Crystal; System; Functional; Remark; Result
freestanding (101)-oriented tetragonal ZrO2 (P42/nmc) thin film with a thickness of 6 cation layers; 3.6 × 3.6 × 5.2 Å cell setting, bare surfaces, 2 Zr replaced by La in the topmost cation layer and 1 O removed from the slab per 45 Å² cell; r2SCAN+rVV10; not checked against measurements; "average bond-vector distortion on doping, cation layer 1 counted from the dopant side 0.44 angstrom; average bond-vector distortion on doping, cation layer 2 counted from the dopant side 0.43 angstrom; average bond-vector distortion on doping, cation layer 3 counted from the dopant side 0.10 angstrom; average bond-vector distortion on doping, cation layer 4 counted from the dopant side 0.03 angstrom; average bond-vector distortion on doping, cation layer 5 counted from the dopant side 0.02 angstrom; average bond-vector distortion on doping, cation layer 6 counted from the dopant side 0.05 angstrom"
free-standing (001) slab of polar orthorhombic (Pca21) HfO2 with 6 cation layers; [001] polar axis, 1×2 in-plane cell, 2 × (OH⁻ added to the positive side, H⁺ to the negative side), 2 × Hf→Dy substitution and 1 × O vacancy in each 52 Å² cell, dopants at mid-thickness; r2SCAN+rVV10; "not checked against measurements; the doped film is only metastable"; "mean doping-induced bond-vector change in cation layer 1 from the positive polar face 0.03 angstrom; mean doping-induced bond-vector change in cation layer 2 from the positive polar face 0.05 angstrom; mean doping-induced bond-vector change in cation layer 3 from the positive polar face 0.17 angstrom; mean doping-induced bond-vector change in cation layer 4 from the positive polar face 0.34 angstrom; mean doping-induced bond-vector change in cation layer 5 from the positive polar face 0.51 angstrom; mean doping-induced bond-vector change in cation layer 6 from the positive polar face 0.49 angstrom"